Simulation summary

a-HfZnO3/GaN | r2SCAN with hybrid band edges (remark: a learned potential made the glass; this method failed a lab check: barrier for electrons) | conduction band offset (CBO, HfZnO3 relative to GaN) 1.017 eV
rock-salt ThSe(100)/tetragonal Cu2CdSiTe4(001) | r2SCAN+rVV10 with HSE06 band edges (remark: this method failed a lab check: a barrier's change between two metals on one substrate) | Schottky barrier to the conduction band 0.14 eV | Schottky barrier to the valence band 1.00 eV
tetragonal NbP(101)/zircon-type ZrSiO4(100) | r2SCAN+rVV10 with HSE06 band edges (remark: this method failed a lab check: a barrier's change between two metals on one substrate) | Schottky barrier to the conduction band 1.88 eV | Schottky barrier to the valence band 4.61 eV
interface between TiSi2 and Si(001), with In segregation | r2SCAN with HSE06 band edges (remark: this method failed its lab check) | Schottky barrier to the conduction band 0.53 eV | Schottky barrier to the valence band 0.59 eV
tetragonal Ta2Ni(211)/SnSe(100) [Pnma] | r2SCAN+rVV10 with HSE06 band edges (remark: this method failed a lab check: a barrier's change between two metals on one substrate) | Schottky barrier to the conduction band 0.07 eV | Schottky barrier to the valence band 0.91 eV
a-Sc0.7In0.3O1.5/GaN | r2SCAN with hybrid band edges (remark: a learned potential made the glass; this method failed a lab check: barrier for electrons) | conduction band offset (CBO, Sc0.7In0.3O1.5 relative to GaN) 0.332 eV
NiAl(110)/rock salt-structured BaO(001) stack | r2SCAN+rVV10 with HSE06 band edges | Schottky barrier to the conduction band 0.38 eV
LaPd3 on Ga2AsP(001) | r2SCAN with HSE06 band edges (remark: this method failed its lab check) | Schottky barrier to the conduction band 1.02 eV | Schottky barrier to the valence band 0.78 eV
Pt(001)/HfO2(101) (tetragonal zirconia type) stack | r2SCAN+rVV10 with HSE06 band edges | Schottky barrier to the conduction band 3.14 eV; vs experiment: Pt on HfO2: Schottky barrier for electrons = 3.3 eV (film, from band gap minus valence band offset, XPS)
Cu(001)/fluorite-structured BaF2(111) stack | r2SCAN+rVV10 with HSE06 band edges | Schottky barrier to the conduction band 3.22 eV
interface between NiSi2 and Si(111), with H segregation | r2SCAN with HSE06 band edges (remark: this method failed its lab check) | Schottky barrier to the conduction band 0.45 eV | Schottky barrier to the valence band 0.67 eV
Pm-3m ScAl3(100) on P42/mnm MgH2(100) | r2SCAN+rVV10 with HSE06 band edges (remark: this method failed a lab check: a barrier's change between two metals on one substrate) | Schottky barrier to the conduction band 1.38 eV | Schottky barrier to the valence band 3.50 eV